First-principles data

dissociation of cyclic CH(SiI)CHCHCHCH* into (Cp)* + SiI* on Ni/Si-terminated NiSi(111); harmonic transition-state theory on rev-vdW-DF2 (remark: this method missed its lab check on barriers; the barrier may be too low, as DFT didn't follow the whole path); log10 of the forward rate coefficient in s⁻¹ at 200 °C 7.8; log10 of the forward rate coefficient in s⁻¹ at 300 °C 8.9; log10 of the forward rate coefficient in s⁻¹ at 400 °C 9.7; log10 of the site-normalized backward rate constant in s⁻¹ at unit coverages, 300 °C 1.0
the reaction CN* → C* + N* on Al-terminated Al3Ta(110); harmonic transition-state theory on r²SCAN+rVV10//rev-vdW-DF2 (remark: the same calculation in rev-vdW-DF2 missed its lab check on barriers); log10 of the forward rate coefficient in s⁻¹ at 200 °C -4.1; log10 of the forward rate coefficient in s⁻¹ at 300 °C -1.1; log10 of the forward rate coefficient in s⁻¹ at 400 °C 1.0; log10 of the site-normalized backward rate constant in s⁻¹ at unit coverages, 300 °C 2.6
Si(CH₃)₃* → Si(CH₃)₂* + CH₃* on Ni(111); harmonic transition-state theory on r²SCAN+rVV10//rev-vdW-DF2 (remark: the same calculation in rev-vdW-DF2 missed its lab check on barriers); log10 of the forward rate coefficient in s⁻¹ at 200 °C 9.1; log10 of the forward rate coefficient in s⁻¹ at 300 °C 9.5; log10 of the forward rate coefficient in s⁻¹ at 400 °C 9.9; log10 of the site-normalized backward rate constant in s⁻¹ at unit coverages, 300 °C 7.0
CCO(ads) → C2(ads) + O(ads) on Mo(110) at an O precoverage of 10.7 nm⁻², periodic surface cell of 1.12 square nanometres; harmonic transition-state theory on RPBE//rev-vdW-DF2 (remark: the layer has a lower arrangement that the search missed; the barrier may be too high, as the path starts above the reactants' lowest state; the layer rearranges into a higher form than its reference, and a lower one may exist); log10 of the forward rate coefficient in s⁻¹ at 200 °C -18.8; log10 of the forward rate coefficient in s⁻¹ at 300 °C -13.6; log10 of the forward rate coefficient in s⁻¹ at 400 °C -9.8
the reaction CHCHCO* → CCHCO* + H* on Ru(0001); harmonic transition-state theory on rev-vdW-DF2 (remark: this method missed its lab check on barriers); log10 of the forward rate coefficient in s⁻¹ at 200 °C 10.2; log10 of the forward rate coefficient in s⁻¹ at 300 °C 10.8; log10 of the forward rate coefficient in s⁻¹ at 400 °C 11.1; log10 of the site-normalized backward rate constant in s⁻¹ at unit coverages, 300 °C 8.2
the reaction CH2CHCHCH2O* → CH2CHCHCHO* + H* on Rh(211); harmonic transition-state theory on RPBE//rev-vdW-DF2; log10 of the forward rate coefficient in s⁻¹ at 200 °C 10.0; log10 of the forward rate coefficient in s⁻¹ at 300 °C 10.5; log10 of the forward rate coefficient in s⁻¹ at 400 °C 10.9; log10 of the site-normalized backward rate constant in s⁻¹ at unit coverages, 300 °C 1.7
reaction TiF₄* + H* → TiF₃* + HF* on Al-terminated γ-TiAl(110); harmonic transition-state theory on r²SCAN+rVV10//rev-vdW-DF2 (remark: the same calculation in rev-vdW-DF2 missed its lab check on barriers; the slab's lower magnetic state isn't used); log10(k_f/s⁻¹) at 200 °C, per site at unit coverages -16.3; log10(k_f/s⁻¹) at 300 °C, per site at unit coverages -11.0; log10(k_f/s⁻¹) at 400 °C, per site at unit coverages -7.3
TiCl₄* dissociation to TiCl₃* + Cl* over Ti-precovered (17.6 nm⁻²), Si-terminated C54-TiSi₂(111), periodic surface cell of 1.36 square nanometres; harmonic transition-state theory on optB88-vdW//rev-vdW-DF2 (remark: the same calculation in rev-vdW-DF2 missed its lab check on clean surfaces' barriers; it may split as it lands; the program warned about an electronic state; may be too fast, as any rise to the separated fragments isn't counted); log10 of the forward rate coefficient in s⁻¹ at 200 °C 11.2; log10 of the forward rate coefficient in s⁻¹ at 300 °C 11.5; log10 of the forward rate coefficient in s⁻¹ at 400 °C 11.7